When one N atom replacing one O atom in amorphous In-Ga oxide (In:Ga atomic ratio 3:1) (n-type limit (EF at the CBM), chemical potentials set by ½N₂ and ½O₂, original first shell of the O site: Ga at 1.91 Å, In at 2.20, 2.21 and 2.33 Å) is calculated with DD-PBE0 (remark: a learned potential made the glass; not checked against measurements, and a related check on crystals missed; a single hole may be bound too weakly; one site in one model), the energy required to form the defect in charge state 0 is 5.00 eV.

We ran r2SCAN+rVV10 on the reaction AsH2C(CH3)3(g) → AsHC(CH3)3* + H* (dissociative adsorption) at the two atoms of one dimer (bare Si and bare Si) on (2×1)-reconstructed Si(001) slab with the remaining surface sites capped by Cl atoms (2.36 nm² supercell) (remark: this method missed its lab check on barriers) and found that its reaction barrier with respect to the adsorbed initial state is 0.66 eV, its transition state energy ETS referenced to the non-interacting reactants is -1.12 eV and its Ea,rev is 1.47 eV.

When the reaction N-H* + hexyne → N-(hexyne·H)* (hexyne = 3-hexyne) on AlN(0001) with 3/4 ML NH₂ and 1/4 ML NH₃ on the top-layer Al atoms (in-plane cell area 1.00 nm², pressure of the gas 10 Pa) is calculated with transition-state theory on HSE06-D3(BJ)//r2SCAN+rVV10 (remark: r2SCAN+rVV10 missed its lab check on sticking probabilities; a higher saddle may lie on the way; a lower path may exist; the polar slab has an unscreened field), the Arrhenius activation energy at 250 °C, relative to the adsorbed state is 1.94 eV, the lg(k/s⁻¹) for the reaction starting from the adsorbed state, 250 °C is -7.4, the log10 of the reverse rate constant in s⁻¹ at 250 °C is -4.4 and the log10 of forward reaction events per site per second at 250 °C, disregarding the reverse reaction is -15.4.

When an O atom (in OH; bonded to H, and to C of the surface; accepting an H bond from O, donating an H bond to O) of reacted H2O2 (split into OH (on Si) and CH4O (with CH3 from the slab, with no bond to the surface)) on a-SiO₂ (4.1 Si-CH₃/nm²) (adsorbed at an areal density of 0.69/nm²) is calculated with HSE06 ΔSCF on r2SCAN+rVV10 geometries (remark: not checked against measurements; one small patch, and a learned potential made the glass; other products may be lower), the O 1s core-electron binding energy shift (ΔCEBE) from the O with bonded neighbours H and O in H₂O₂ vapour is -2.74 eV.

We ran LAK with a full core hole on r2SCAN geometries on an O atom (neighbours Ga at 1.83 Å (which has 4 O), Zn at 1.89 Å (4 O), Ga at 2.00 Å (4 O), In at 2.65 Å (6 O); 2.06 Å from the defect) at an O vacancy (charge +2; the missing O was bonded to 2 Ga and 1 Zn; nearest metals Ga at 1.9 Å, Zn at 1.9 Å, Ga at 2.0 Å, Zn at 3.2 Å and Zn at 3.3 Å) in amorphous InGaZnO₄ generated with a cooling rate of 3 K/ps (remark: such values missed their lab check; a learned potential made the glass) and found that its O K-edge XANES onset shift (same atom, with defect minus without) is 0.49 eV and its E_centroid(with defect) − E_centroid(without defect) for the same atom's O K-edge absorption is 0.10 eV.

We ran transition-state theory on ωB97M-V//r2SCAN+rVV10 on the reaction O-H* + HfCp2Me2 → O-Hf(C5H5)2Me* + CH4 (HfCp2Me2 = bis(cyclopentadienyl)dimethylhafnium) on amorphous Ta₂O₅ surface with an OH density of 4.7 nm⁻² (in-plane cell area 1.27 nm², pressure of the gas 10 Pa) (remark: r2SCAN+rVV10 missed its lab check on sticking probabilities; one patch of a glass that a learned potential made; the saddle covers only part of the step; the slab has a lower form) and found that its Arrhenius activation energy at 250 °C, relative to the adsorbed state is 0.47 eV, its lg(k/s⁻¹) for the reaction starting from the adsorbed state, 250 °C is 7.9, its log10 of the reverse rate constant in s⁻¹ at 250 °C is -10.8 and its log10 of the reaction probability at 250 °C is 0.0.

When NEt3 adsorbed on bare Mo(110) (coverage 0.89 per nm², intact) is calculated with r2SCAN+rVV10 (remark: this method missed its lab check), the E_ads (negative for stable adsorption) is -1.36 eV.

When the point defect v_Al in rhombohedral Al₅Mo (space group R3̄c, #167) is calculated with r2SCAN + transition-state theory with r2SCAN vibrations (remark: this method missed its lab check on diffusion in compounds), the base-10 logarithm of the c-axis defect diffusivity in cm²/s at 300 °C is -8.8.

We ran PBEsol on HSE06 geometries on the Mg_Al–v_O complex in alpha-Al₂O₃ (space group R3̄c, #167) (charge 0, spin 1/2, about C1 symmetry, nucleus: O with 4 Al at 1.88 to 1.96 Å, 4.2 Å from the atom with the most spin) and found that its a_iso(¹⁷O) is -27.3 MHz, its A_dip(¹⁷O) (A∥ = A_iso + 2A_dip) is -4.79 MHz, its electric quadrupole interaction constant eQV_zz/h of O-17 is 2.59 MHz and its Voronoi spin population of the atom is 0.040 electrons.

When an O atom (bonded to 2 In, 1 Ga and 1 Zn; 3.67 Å from the defect) at interstitial H (charge +1; as a hydroxyl; nearest metals In at 2.3 Å, Ga at 2.6 Å, In at 2.6 Å, In at 2.7 Å and Ga at 2.9 Å) in amorphous indium gallium zinc oxide with an atomic ratio of In:Ga:Zn = 2:2:1 is calculated with LAK on r2SCAN geometries (remark: such values missed their lab check; a learned potential made the glass), the ¹⁷O C_Q is -1.35 MHz.

We ran DFT (LDA) on CdZrO₃ in its perovskite form (R3c, stress-free, axes apc ≤ bpc ≤ cpc) (remark: this method missed its lab check) and found that its lattice parameter a is 3.974 Å, its b is 3.974 Å, its unit-cell edge length c is 3.974 Å and its volume per f.u. is 62.60 Å³.

We ran LAK on r2SCAN geometries on the 18 Ga atoms in amorphous In-Ga-Zn oxide (In:Ga:Zn = 2:1:1) (defect-free, quenched sample 6) (remark: such values missed their lab check; a learned potential made the glass) and found that its overall mean magnitude of the ⁷¹Ga NMR quadrupolar coupling C_Q is 17.1 MHz, its average absolute ⁷¹Ga NQCC (C_Q) across the 13 sites bonded to 4 O atoms is 17.6 MHz and its average absolute ⁷¹Ga NQCC (C_Q) across the 5 sites bonded to 5 O atoms is 15.8 MHz.